- ottemannite ditin trisulfide: PBEsol, with HSE06's band energies acoustic-phonon contribution to the hole resistivity, to the nearest 5% 5 %, hole transport relaxation time τh 16 fs, hole mobility μh along the most favorable axis, calculated with full matrix elements 51 cm² V⁻¹ s⁻¹, thermopower magnitude at a hole density of 10¹⁸ cm⁻³ from the same model 480 μV K⁻¹, hole density-of-states effective mass (HSE06 bands) 1.36 m_0, weighted hole mobility μ(m*_DOS/me)^(3/2) 55 cm² V⁻¹ s⁻¹
- rock salt baria: PBEsol, with HSE06's band energies acoustic-phonon contribution to the hole resistivity, to the nearest 5% 5 %, hole transport relaxation time τh 6 fs, hole mobility μh along the most favorable axis, calculated with full matrix elements 11 cm² V⁻¹ s⁻¹, thermopower magnitude at a hole density of 10¹⁸ cm⁻³ from the same model 590 μV K⁻¹, hole density-of-states effective mass (HSE06 bands) 3.15 m_0, weighted hole mobility μ(m*_DOS/me)^(3/2) 62 cm² V⁻¹ s⁻¹